DFT results

amorphous InGaZnO4 (cooled at 3 K/ps), Ga atom (with a share of the trapped electrons; neighbours O at 1.86, 1.90 and 1.97 Å; nearest metal In at 2.72 Å; 3.58 Å from the defect) at interstitial H (charge -1; as a hydroxyl; nearest metals Ga at 2.6 Å, Ga at 2.6 Å, Zn at 3.1 Å, Zn at 3.1 Å and Zn at 3.2 Å) by r2SCAN (remark: not checked against measurements; a learned potential made the glass; metals trap two of the electrons, and in HSE06 such forms are almost never as stable as charge +1; includes a lasting rearrangement of the glass; without the cell's charged background, about 0.2 eV higher per unit of positive charge; with the core hole its sign may differ) -> Ga 1s binding energy shift in the initial-state approximation, relative to the Ga mean in the pristine film 0.31 eV, initial-state Ga 1s core-level binding energy shift relative to the same atom in the defect-free structure 0.32 eV